Computed values

θ-CuAl2 (101)[010] STGB containing Mn substituted for Cu, solute concentration per unit boundary area: 1.08 nm⁻² | PBEsol (remark: not checked against measurements; a lower structure of the clean boundary exists; the solute's site lies off the boundary plane) | segregation energy relative to the equivalent site in bulk CuAl2 (negative if bound), most stable site -0.10 eV